First-principles data

Compound	Symmetry	Functional	Lowest optical-branch frequency at the BZ center (negative for an imaginary mode) [cm-1]
CdHgSSe	R3m	PET-MAD-S 1.6 (machine-learned potential)	25.42